First-principles data

| compound | symmetry | theory | result |
|---|---|---|---|
| Ga$_6$NP$_4$As | P3m1 | PBEsol | average volume per atom 19.0 Å³/atom |
| Mg2TeS | Cm | r2SCAN+D4 | ⟨ε$_∞$⟩ 4.517; orientationally averaged refractive index in the long-wavelength limit 2.125 |
| LaPt$_2$As$_2$ | I4/mmm | r2SCAN | D(E) averaged from about 0.2 eV below to about 0.2 eV above E$_F$ 0.463 states/eV per atom; Drude ħω_p (rms average over x, y and z) 5.478 eV; in-plane Drude plasma frequency 6.076 eV; free-carrier plasma energy in the c direction 4.023 eV; orientationally averaged ρλ figure of merit 12.06 10⁻¹⁶ Ω m²; basal-plane resistivity scaling figure of merit (ρ$_{0λ}$) 10.29 10⁻¹⁶ Ω m² |
| ZrPtGa2 | Cmcm | HSE06 | D(E) averaged from about 0.4 eV below to about 0.4 eV above E$_F$ 0.320 states/eV per atom; shear modulus (VRH average) 72.70 GPa; E$_{VRH}$ 188.8 GPa; ν$_H$ 0.298; isotropic aggregate V$_P$ 4.902 km s⁻¹; transverse wave speed c$_T$ in a polycrystalline solid 2.628 km s⁻¹ |